Q: What does optB88-vdW//r2SCAN+rVV10 give for the reaction O-[C4H12NSi]* + HfCp2Me2 → O-Hf(C5H5)2Me* + [C4H12NSi]Me (HfCp2Me2 = bis(cyclopentadienyl)dimethylhafnium) at a full inhibitor layer of bis(dimethylamino)dimethylsilane (bound by SiMe2(NMe2)2 + H* → SiC4H12N* + C2H7N; 2.1 per nm²), less one molecule per cell, on amorphous SiO2 with 4.1 OH per nm² (1.45 nm² cell) (remark: not checked against measurements; a higher saddle may lie on the way; from a constrained structure, not a true saddle; one patch of a glass that a learned potential made; the reference layer relaxed to a lower form; the slab has a lower form)?
A: The E_TS − E(separated reactants) is 1.96 eV and the E_TS − E_IS, with the adsorbed state as initial state (IS) is 3.06 eV.

Q: What does rev-vdW-DF2//r2SCAN+rVV10 give for the reaction [C2H3O2]* + AlMe2(OiPr) → Me* + [C2H3O2]AlMe(OiPr)* (AlMe2(OiPr) = isopropoxodimethylaluminium) at a full inhibitor layer of acetic acid (bound by AcOH → C2H3O2* + ½ H2; 7.4 per nm²) on clean (110) facet of W (cell footprint 1.48 nm²) (remark: not checked against measurements; a higher saddle may lie on the way; from a constrained structure, not a true saddle)?
A: The E_TS − E(separated reactants) is 0.78 eV and the E_TS − E_IS, with the adsorbed state as initial state (IS) is 2.04 eV.

Task: estimate the optB88-vdW//r2SCAN+rVV10 result for the reaction [C6H5S]* + HfCl4 → Cl* + [C6H5S]HfCl3 at a full inhibitor layer of benzenethiol (bound by PhSH → C6H5S* + ½ H2; 5.4 per nm²) on clean (111) facet of Cu (cell footprint 1.48 nm²) (remark: not checked against measurements; a higher saddle may lie on the way; an inhibitor lifts off the surface, over an unknown barrier; from a constrained structure, not a true saddle).
Answer: E_TS − E(separated reactants) 0.47 eV and E_TS − E_IS, with the adsorbed state as initial state (IS) 0.96 eV

Q: What does rev-vdW-DF2//r2SCAN+rVV10 give for the reaction Ru(C6H6)(chd) → Ru(chd)* + C6H6* (Ru(C6H6)(chd) = (benzene)(1,3-cyclohexadiene)ruthenium) at a full inhibitor layer of bis(dimethylamino)dimethylsilane (bound by SiMe2(NMe2)2 → SiC4H12N* + C2H6N*; 1.1 per nm²) on clean (100) surface of TiN (cell footprint 1.78 nm²) (remark: not checked against measurements; an unconfirmed saddle)?
A: The E_TS − E(separated reactants) is 1.23 eV and the change in transition-state energy on inhibition, inhibited minus uninhibited, most favourable site on each surface is 1.92 eV.